Formula, Space group, Case, measured, Functional, Remark, Result
BAlN2, P-4m2, "Ge substituting for Al, under -1% of biaxial strain in the (001) plane (on the ordered crystal's own axes), 1 in 8", -, WC, doubtful: it includes the strain energy of another functional's geometry, substitution energy 4.4 eV
diamond cubic Si, -, "neutral H in an interstitial position, supercell size: 32 atoms, reference: pure elements", -, MACE-MPA-0 (machine-learned potential), -, defect formation energy 1.2 eV
BaSi₂, P6/mmm, "(112̄0) face, d_slab = 8.2 Å", -, DFT (PBE), doubtful: it includes the strain energy of another functional's geometry, surface energy 0.3 J/m2
In2Ga2AlAs5, Imm2, -, -, PET-OMAD-S (machine-learned potential), -, shear modulus (Hill average) 29.58 GPa; Young's modulus (Hill average) 76.17 GPa
Ti₂Ga, P6₃/mmc, "(101̄0) face, d_slab = 3.9 Å", -, DFT (PBEsol), -, mean distance to the nearest neighbour 2.585 Å; distance between the film's outermost nuclei 2.574 Å; shortest distance between two atoms 2.530 Å
ordered ZnS₀.₅Te₀.₅, P3m1, "(112̄0) face, d_slab = 6.1 Å", bulk ZnS0.5Te0.5 (alloy): band gap 2.36 eV, DFT (LDA), -, theoretical band gap 2.1 eV
Na2SeO4, Fddd, -, -, mBJ, -, mean electron mass 0.95 m_e
ordered Sc₀.₅Al₀.₅N, R3̄m, "(112̄0) face, d_slab = 9.1 Å", -, DFT (LDA), doubtful: it includes the strain energy of another functional's geometry, surface energy 3.0 J/m2